Crystal & Space group & Case & Functional & Remark & Result \\
\hline
Ag2Al2S3Te & C2, no. 5 & -0.8% uniaxial strain along [001] & MS-PBEl & doubtful & directional harmonic mean hole mass ⟨1/mh*⟩⁻¹ 1.389 m_e \\
CdPb4SeTe4 & Imm2, no. 44 & - & r2SCAN+rVV10 & doubtful & directional harmonic mean hole mass ⟨1/mh*⟩⁻¹ 0.179 m_e \\
Mg2SnTe4 & I-42m, no. 121 & - & GLLB-SC & - & directional harmonic mean hole mass ⟨1/mh*⟩⁻¹ 0.531 m_e \\
CdIn2SiO6 & R3 & +4.5% uniaxial strain along [0001] & DFT (PBEsol) & - & directional harmonic mean hole mass ⟨1/mh*⟩⁻¹ 2.151 m_e; energy relative to the unstrained structure 13.28 meV per atom; uniaxial tensile stress (negative in compression) 8.727 GPa \\
double perovskite Cs2NaYbCl6 & - & -2.4% biaxial strain in the (001) plane & DFT (PBEsol) & doubtful & directional harmonic mean hole mass ⟨1/mh*⟩⁻¹ 1.551 m_e \\
Sr3WO6 & C2/m & - & DFT (r2SCAN) & - & directional harmonic mean hole mass ⟨1/mh*⟩⁻¹ 2.554 m_e \\
quartz (SiO2) & P3_221, no. 154 & +3% shear strain between [0001] and [11-20] & DFT (PBEsol) & doubtful & directional harmonic mean hole mass ⟨1/mh*⟩⁻¹ 3.962 m_e \\
Na3NO3Se & R3c, no. 161 & - & HLE17 & doubtful & directional harmonic mean hole mass ⟨1/mh*⟩⁻¹ 9.096 m_e \\
Cd2Al2S2Se3 & P-3m1, no. 164 & - & rev-vdW-DF2 & - & directional harmonic mean hole mass ⟨1/mh*⟩⁻¹ 0.415 m_e \\
corundum-type In2O3 & - & - & DFT (PBEsol) & doubtful & directional harmonic mean hole mass ⟨1/mh*⟩⁻¹ 1.622 m_e \\
C14H12O8S4 & P-1, no. 2 & -1% uniaxial strain along [001] & r2SCAN+D3(BJ) & - & directional harmonic mean hole mass ⟨1/mh*⟩⁻¹ 2.169 m_e \\
MgZn3Hg2Te6 & C2 & -1.6% biaxial strain in the (001) plane & DFT (PBEsol) & - & directional harmonic mean hole mass ⟨1/mh*⟩⁻¹ 0.148 m_e; energy relative to the unstrained structure 2.611 meV per atom; mean biaxial stress (tension positive) -0.837 GPa \\
In2Al5P3As4 & R3m, no. 160 & at 2 GPa & EV93 & - & directional harmonic mean hole mass ⟨1/mh*⟩⁻¹ 0.319 m_e \\
CaSc2O4 & Pnma & +4.5% uniaxial strain along [010] & DFT (PBEsol) & - & directional harmonic mean hole mass ⟨1/mh*⟩⁻¹ 1.769 m_e; energy relative to the unstrained structure 19.74 meV per atom; uniaxial tensile stress (negative in compression) 11.93 GPa \\
Be2Zn2STe3 & Pmm2, no. 25 & at 0.5 GPa & DFT (PBEsol) & - & directional harmonic mean hole mass ⟨1/mh*⟩⁻¹ 0.283 m_e; median photon energy hν for optical transitions 5.005 eV \\
C10H24Cu2N4O8 & P-1, no. 2 & at 4 GPa & HSE06+D3(BJ) & not the ground state; doubtful & directional harmonic mean hole mass ⟨1/mh*⟩⁻¹ 2.018 m_e \\
C16Co3CrNO14 & P2_1/m, no. 11 & at 6 GPa & rVV10 & doubtful: the cell isn't fully relaxed & directional harmonic mean hole mass ⟨1/mh*⟩⁻¹ 4.269 m_e \\
Rb2KNaCu2Sb2 & Pm & on the lattice of Rb2KNaCu2As2 & DFT (PBEsol) & doubtful & directional harmonic mean hole mass ⟨1/mh*⟩⁻¹ 1.359 m_e \\
NaAgTa2N4 & P1, no. 1 & at 8 GPa & DFT (PBEsol) & - & directional harmonic mean hole mass ⟨1/mh*⟩⁻¹ 1.213 m_e \\
SrMg2P2O8 & R3m & - & DFT (r2SCAN) & doubtful & directional harmonic mean hole mass ⟨1/mh*⟩⁻¹ 4.337 m_e \\
InAl5As5Sb & Cm, no. 8 & on the lattice of InAl5P5Sb & AM05 & - & directional harmonic mean hole mass ⟨1/mh*⟩⁻¹ 0.243 m_e \\
Gd2S3-type Y2O3 & - & - & DFT (r2SCAN) & doubtful & directional harmonic mean hole mass ⟨1/mh*⟩⁻¹ 1.372 m_e \\
zinc-blende MgSe & F-43m, no. 216 & +3.38% shear strain between [001] and [110] & PBEsol+D3(BJ) & - & directional harmonic mean hole mass ⟨1/mh*⟩⁻¹ 0.510 m_e; energy relative to the unstrained structure 1.971 meV per atom; shear stress τ 0.737 GPa \\
GaB2As3 & Imm2 & - & DFT (PBEsol) & - & directional harmonic mean hole mass ⟨1/mh*⟩⁻¹ 0.204 m_e \\
BaPdO3 & P6_3/mmc, no. 194 & - & TPSS & doubtful & directional harmonic mean hole mass ⟨1/mh*⟩⁻¹ 2.800 m_e \\
Ba3AsClBr2 & P4/mmm, no. 123 & - & DFT (PBEsol) & - & directional harmonic mean hole mass ⟨1/mh*⟩⁻¹ 0.308 m_e; G_Hill 16.11 GPa; Hill Young's modulus EH 40.83 GPa; C11 72.62 GPa; C12 8.56 GPa \\
Ba3HfMn2O9 & P-3m1, no. 164 & +3% shear strain between [0001] and [11-20] & DFT (r2SCAN) & doubtful & directional harmonic mean hole mass ⟨1/mh*⟩⁻¹ 1.347 m_e \\
Ag2CdSiS2Se2 & C2, no. 5 & - & mBJ & - & directional harmonic mean hole mass ⟨1/mh*⟩⁻¹ 1.268 m_e \\
SrCa2Te3 & P-3m1, no. 164 & - & DFT (PBEsol) & - & directional harmonic mean hole mass ⟨1/mh*⟩⁻¹ 0.309 m_e; G_Hill 23.91 GPa; Hill Young's modulus EH 59.49 GPa; C11 68.53 GPa; C12 20.19 GPa \\
Ag3CuIn4Te8 & P-4, no. 81 & - & DFT (r2SCAN) & - & directional harmonic mean hole mass ⟨1/mh*⟩⁻¹ 0.162 m_e \\
C3H5N9 & P-1, no. 2 & -3% biaxial strain in the (001) plane & rVV10 & doubtful & directional harmonic mean hole mass ⟨1/mh*⟩⁻¹ 5.296 m_e \\
C6Cl2N2S4 & P2_1/c, no. 14 & at 6 GPa & r2SCAN+D3(BJ) & doubtful & directional harmonic mean hole mass ⟨1/mh*⟩⁻¹ 1.176 m_e \\